Calculated properties

## Re(0001) bearing 1.0 terrace F per nm², etch step *ReF5 + *F → ReF6(g) (the Re is an adatom, and takes F from the terrace), 1.05 nm² cell
rev-vdW-DF2//r²SCAN+rVV10 results
remark: not checked against measurements; a higher saddle may lie on the way; the open-shell product is less sure
overall activation energy with desorption included, taken as the largest climb from any state to a later one: 3.04 eV

## F diffusion into the Al(111) surface, 2.0 F atoms/nm², from its most stable site on the surface to that up to 2.15 Å deep
r²SCAN+rVV10 on rescaled rev-vdW-DF2 geometries results
remark: not checked against measurements; has an imaginary mode, so a lower structure may lie near
overall ΔE‡ (no ZPE correction): 2.06 eV

## inward diffusion of H at the Ru/Si-terminated CsCl-type RuSi(110) surface, the most weakly bound atom of an adsorbed layer of 9.6 H atoms/nm² (7 per cell), with the others left on the surface, from its most stable site on the surface to that up to 2.15 Å deep
BEEF-vdW on rescaled rev-vdW-DF2 geometries results
remark: not checked against measurements
overall ΔE‡ (no ZPE correction): 1.29 eV

## (110)-oriented MgF2 surface, ligand transfer F* + SiHCl(CH3)2 → Cl* + SiHF(CH3)2, which hands Cl to a top Mg atom (originally bonded to 5 F), 1.58 nm² cell
HSE06-D3(BJ)//r²SCAN+rVV10 results
remark: r2SCAN+rVV10 missed its lab check on barriers; the ligand ends on another atom
overall activation energy with desorption included, taken as the largest climb from any state to a later one: 1.00 eV

## (0001)-oriented α-Al2O3 with a hydroxylated surface, 15.3 bridge-bonded OH per nm², reaction O-H* + RuCp2 → O-Ru(C5H5)* + CpH (first ligand exchange), 1.37 nm² cell
RPBE//r²SCAN+rVV10 results
remark: r2SCAN+rVV10 missed its lab check on barriers; a lower path may exist; includes a rearrangement after desorption
overall reaction barrier, maximum energy rise from any state to a subsequent state, including product desorption: 4.15 eV

## outward migration of hydrogen at Rh(110), 1.6 H atoms/nm², from its most stable site up to 2.15 Å deep to that on the surface
rev-vdW-DF2 results
overall ΔE‡ (no ZPE correction): 0.04 eV
change in the energy barrier on including zero-point energy: 0.03 eV
frequency factor at 300 °C: 7.6e+12 s⁻¹

## hydroxylated bixbyite In2O3(111) with 3.4 bridging OH/nm², reaction OH* + CF3COOH → O2CCF3* + H2O (surface group's replacement), 1.78 nm² cell
HSE06-D3(BJ)//r²SCAN+rVV10 results
remark: not checked against measurements; no saddle was found; the product isn't quite the equation's
overall reaction barrier, maximum energy rise from any state to a subsequent state, including product desorption: 0.90 eV

## amorphous HfO2 with 6.7 OH per nm², reaction O-H* + Ti(OiPr)4 → O-Ti(OiPr)3* + iPrOH (first ligand exchange), 1.19 nm² cell
HSE06-D3(BJ)//r²SCAN+rVV10 results
remark: r2SCAN+rVV10 missed its lab check on barriers; one patch of a glass that a learned potential made
overall reaction barrier, maximum energy rise from any state to a subsequent state, including product desorption: 1.45 eV